Computed values

r2SCAN meta-GGA predicts that γ-TeO2 (P212121) has a nearest-neighbour Te–O distance of 1.86 Å.
r2SCAN+rVV10 predicts that C2H20CuLi2N6O22P6 (100) (P-1) (H2O-terminated, with O beneath) has a γ_surf of 0.25 J m⁻².
r2SCAN meta-GGA predicts that a disordered solid solution of ZrIr0.5Pd0.5Ge (Pnma) has a V/N of 16.9 A^3/atom.
r2SCAN+rVV10 predicts that Sb2S3 (antimony sulfide) (P2_1/m) has an E_exf of 23.9 meV/Å², an energy per atom required to isolate a layer from the bulk of 109 meV per atom, an ionization potential of the 2D sheet of 5.24 eV and an E_vac − E_CBM (monolayer) of 3.94 eV.
r2SCAN with HSE06 band edges gives Pm_Pb in Pb2(BO3)Br (P321) (remark: 4f levels left out) a trap level E_t − E_v (+/0) of 3.59 eV and a trap depth E_c − E_t (+/0) of 0.69 eV.
HSE06 hybrid DFT gives Sr4IrO6 (10-11) (R-3c) (O-terminated, with 2 Sr beneath, from the bulk band edges) an electron affinity of 1.47 eV.
r2SCAN meta-GGA gives Y2Cu2In (110) (P4/mbm) (Y-terminated, with 2 In beneath) a vacuum work function of 3.54 eV.
DD-RSH-CAM gives Sb_Ge in AgGeSbO5 (C2/c) a trap level E_t − E_v (+/-) of 3.40 eV and a trap depth E_c − E_t (+/-) of 0.34 eV.
r2SCAN with HSE06 band edges gives Be_B in YB3O6 (yttrium metaborate) (Ibam) (crystallographic site 4b, atomic coordinates (0.5, 0, 0.25)) (remark: further charges may be stable) a zero-phonon line (ZPL) for electron capture at q = 0 of 5.46 eV, a Franck–Condon shift for electron capture at charge 0 of 1.29 eV, an average vibrational quantum for electron capture by a centre of charge 0 of 103 meV, a Huang–Rhys factor (lower bound) for electron capture in the 0 charge state of 12.5, a classical barrier for nonradiative electron capture in the 0 charge state of 3.38 eV and an emission peak energy for radiative electron capture in charge state 0 of 4.17 eV.
r2SCAN with HSE06 band edges predicts that O_F in BaCa2(CO3)2F2 (Cmcm) (remark: further charges may be stable) has a FWHM at room temperature of the luminescence from electron capture by a centre of charge 0 of 0.76 eV.
r2SCAN+rVV10 gives neutral V_Cs in Cs4SnO4 (P2_1/c) (Wyckoff position 4e at (0.42, 0.18, 0.79), Cs-rich limit) a defect formation energy without geometry optimisation of 4.12 eV and a Δμ_tot of 1 μB.
r2SCAN with HSE06 band edges predicts that V_P in Ga5P3Se3 (Pmm2) (1c (0.5, 0, 0.75)) (remark: further charges may be stable) has a number of unpaired spins in charge state 0 of 1, a number of unpaired spins in charge state -1 of 0.00, a number of unpaired spins in charge state -2 of 1 and a number of unpaired spins in charge state -3 of 0.00.
r2SCAN with HSE06 band edges gives interstitial Si in moganite (SiO2) (C2/c) (remark: further charges may be stable) a zero-phonon energy for hole capture at a centre of charge 0 of 3.97 eV, a reorganisation energy λ for hole capture by a centre of charge 0 of 1.48 eV, an emission peak energy for radiative hole capture in charge state 0 of 2.48 eV and a photoluminescence linewidth at room temperature for recombination of a valence-band hole with the defect in charge state 0 of 0.83 eV.
PBE0 predicts that the (C_O–Ti_Zr) defect complex in monoclinic zirconium dioxide (remark: the host may rearrange around C_O(+4)) has an E_bind for C_O⁴⁺ + Ti_Zr⁰ ⇌ (C_O-Ti_Zr)⁴⁺ (positive = bound) of 1.07 eV.
HSE06 hybrid DFT predicts that the (P_N–V_Ga) defect complex in wurtzite gallium nitride (remark: P_N–v_Ga(0) can rearrange into a lower defect; P_N–v_Ga can rearrange into a lower defect) has a trap level E_t − E_v (0/-) of 1.23 eV and a trap depth E_c − E_t (0/-) of 1.97 eV.
r2SCAN meta-GGA gives Y2Mo3Si4 (001) (P2_1/c) (terminated by half a plane of Mo, with Y beneath) an isotropic part of the surface stress tensor (positive for tension) of 2.2 N/m.
HSE06 hybrid DFT predicts that V_Ti in Ti2Rh2SbAs (Pm) (crystallographic site 1b, atomic coordinates (0.63, 0.5, 0.88)) (remark: further charges may be stable) has a trap level E_t − E_v (2-/3-) of 0.50 eV, a trap depth E_c − E_t (2-/3-) of 1.00 eV, a trap level E_t − E_v (3-/4-) of 0.53 eV and a trap depth E_c − E_t (3-/4-) of 0.96 eV.
r2SCAN meta-GGA gives Ba5SrMg4 (001) (P4/mmm) (Sr-terminated, with Ba beneath) a vacuum work function of 2.53 eV.
r2SCAN+rVV10 with HSE06 band edges gives S vacancy in CdS (P63mc) (site 2a at 0 0 0.19) a trap level E_t − E_v (2+/0) of 1.07 eV and a trap depth E_c − E_t (2+/0) of 1.12 eV.
HSE06 hybrid DFT predicts that vacancy-mediated S diffusion on the As sublattice in zinc blende aluminum arsenide (+2 charge state) (remark: The guest and the vacancy have formal charges of one sign, so they may repel, and be kept together only by the definition) has a migration barrier in all three dimensions of 2.33 eV and a highest transition state energy for dopant hopping of 2.03 eV.
HSE06 hybrid DFT predicts that the (La_Zr–W_Hf) defect complex in HfZrO4 (HZO) (Pc) (ordered alloy phase) (remark: La_Zr–W_Hf(-7) may not be converged; some electrons of La_Zr–W_Hf(-7) may be the host's own; the host may rearrange around La_Zr–W_Hf(-7); some electrons of W_Hf(-6) may be the host's own; W_Hf(-6) may not be converged; the host may rearrange around W_Hf(-6)) has an E_bind for E_F at the CBM (positive = bound) of -0.25 eV.
r2SCAN with HSE06 band edges predicts that V_U in Ba2CaUO6 (C2/m) (remark: further charges may be stable) has a number of unpaired spins in charge state -6 of 0.00.
r2SCAN with HSE06 band edges predicts that F on Se's site in Li8N2Se (I41md) has a photoluminescence linewidth at room temperature for recombination of a valence-band hole with the defect in charge state 0 of 0.50 eV.
HSE06 hybrid DFT predicts that Al on Ga's site next to Li on Ga's site in beta-Ga2O3 (C2/m) has an E_bind for Al_Ga⁰ + Li_Ga⁺ ⇌ (Al_Ga-Li_Ga)⁺ (positive = bound) of 0.06 eV, an E_bind for Al_Ga⁰ + Li_Ga⁰ ⇌ (Al_Ga-Li_Ga)⁰ (positive = bound) of -0.01 eV, an E_bind for Al_Ga⁰ + Li_Ga⁻ ⇌ (Al_Ga-Li_Ga)⁻ (positive = bound) of -0.01 eV and an E_bind for Al_Ga⁰ + Li_Ga²⁻ ⇌ (Al_Ga-Li_Ga)²⁻ (positive = bound) of 0.03 eV.